First-principles data

crystal & space group & system & theory & remark & result \\
\hline
trigonal Ba3 Ni1 O9 Ru2 & P-3m1 & neutral vacant Ba site (site 2 of 2), relative to the pure elements, supercell of 30 atoms & r2SCAN & not the ground state & energy of formation 8.59 eV \\
Sc2Te3 & R-3c & (0001) surface, 9.9 Å film & HSE06 & - & electron affinity χ 4.59 eV \\
Mg3HfNi4 & P4/mmm & (110) surface, 4.3 Å film & HSE06 & - & DOS within ~0.2 eV of EF 0.356 states/eV per atom \\
Sr2MoAlO6 & Fm-3m & neutral Sr vacancy, 40-atom cell & HSE06 & - & DOS within ~0.4 eV of EF 0.187 states/eV per atom; spin polarization near EF 93.25 %; net spin magnetic moment per cell 2 Bohr magnetons; maximum atom-resolved spin moment 0.335 Bohr magnetons \\
tetragonal Co3 Ge4 La2 Ru1 & P-4m2 & neutral vacant Ge site (next to 2 Co and 2 Ru), 30-atom host supercell & r2SCAN & - & average displacement of first-nearest-neighbor atoms away from the defect site -0.312 Å; largest displacement of a host atom 0.733 Å \\
trigonal Si7 Zr10 & P-31m & Hf incorporated on the Zr sublattice (site 1 of 3), 1-in-30 replacement & SOGGA & - & DOS within ~0.4 eV of EF 0.621 states/eV per atom \\
Ca3Pt6B2Si & C2/m & neutral Ca vacancy (16-fold site), 36-atom cell & r2SCAN & - & DOS within ~0.4 eV of EF 0.307 states/eV per atom \\
Cl6 Cu2 Sn1 & - & 2D sheet & HSE12s & - & IP 7.33 eV \\
NiCu4Al5 & P4/mmm & - & r2SCAN+rVV10 & - & formation enthalpy -0.29 eV per atom \\
Mg3Y4Ag & P4/mmm & - & r2SCAN & - & DOS within ~0.4 eV of EF 0.891 states/eV per atom \\
cubic barium lutetium tantalate & Fm-3m & Y incorporated on the Ba sublattice, 1-in-8 replacement & r2SCAN & - & energy of substitution 1.84 eV \\
Pt2AuAg8 & C2/m & - & PBEsol & - & average volume per atom 16.3 Å^3/atom \\
tetragonal Ac1 I1 O2 Sr1 & I4mm & Cl incorporated on the I sublattice, 20% Cl doping & HSE06 & - & computed largest Eg near the Fermi energy 4.308 eV; computed electronic gap between occupied and empty levels 4.308 eV \\
rhombohedral H1 In1 K1 Sb1 & R3m & neutral vacant Sb site, 52-atom host supercell & r2SCAN & - & average displacement of first-nearest-neighbor atoms away from the defect site -0.556 Å; largest displacement of a host atom 0.567 Å \\
Ni5Al3 & Pbam & (100) surface, 7.4 Å film & BLYP & - & electron work function 3.79 eV \\
TaNb2MoC2 & P3m1 & - & r2SCAN & - & DOS within ~0.4 eV of EF 0.357 states/eV per atom \\